First-principles data

Formula; Space group; System; Theory; Remark; Conduction band minimum below the vacuum level [eV]
NbSiC2(11-20) surface; #156; 4.8 Å film; r²SCAN; -; 4.3
zinc selenate(001) surface; #13; 9.6 Å film; GGA-PBE; doubtful: the cells may differ in a second way, such as a distortion that only some of them made, so their differences needn't come from the stated change; 5.5
Ga4Te2SeS; -; ultrathin sheet; DFT-LDA; doubtful; 4.1
silver copper sulfide(010) surface; #63; 13.5 Å film; GGA-PBE; -; 4.5
vacancy-ordered double perovskite rubidium hexachlorotitanate(111) surface; #225; 22.8 Å film; GGA-PBEsol; -; 4.5
CuPt-ordered Ga0.5Al0.5As(11-20) surface; -; 8.0 Å film; revPBE; -; 4.0
KZnBi; P4/nmm; (100) surface, 4.7 Å film; HSE06+D3(BJ); -; 2.5
PbFCl-type SrFBr(100) surface; -; 4.2 Å film; GGA-PBEsol; -; 2.3